Simulation summary

Ba6TeSe2S3 (C2/m) | hybrid DFT (HSE06) | calculated min. direct gap: 2.56 eV | calculated band gap with SOC: 2.37 eV | calculated direct gap Eg,dir with spin-orbit coupling included: 2.42 eV
tetragonal AgCuHgGeTe4 (I-4) | hybrid DFT (HSE06) | calculated min. direct gap: 0.24 eV | calculated band gap with SOC: 0.00 eV
monoclinic NaErP4O12 (P21/c) | hybrid DFT (HSE06) (remark: 4f levels left out) | calculated min. direct gap: 7.69 eV
orthorhombic Rb3TaS4 (Pnma) | hybrid DFT (HSE06) | calculated min. direct gap: 3.83 eV | calculated band gap with SOC: 3.81 eV | calculated direct gap Eg,dir with spin-orbit coupling included: 3.81 eV